Al10 Nb1 Pt4 Ta1 (Cmmm, No. 65) was studied in hybrid DFT (HSE06), where its calculated band gap equals 0.00 eV. Within DFT (PBEsol), Al1 In3 N4 (Amm2, No. 38) is found to have a calculated band gap of 0.37 eV. Zn3CdHgSeTe4 (Pm) was studied in BEEF-vdW (remark: doubtful: the gap is so narrow that the bands may be crossed or inverted), where its calculated band gap equals 0.05 eV. Within hybrid DFT (HSE06), a (11-20)-oriented surface of Au1 Cu1 Sn2 (R-3, No. 148) (11.0 Å thin film) is found to have a calculated band gap of 0.00 eV.